[optB88-vdW] Ge₂Sn in I4/mmm, no. 139 (remark: doubtful): ⟨v_F⟩ = 10.52 10⁵ m/s
[PBE] AuSbTe₂ in R-3m, no. 166 (remark: doubtful): ⟨v_F⟩ = 9.093 10⁵ m/s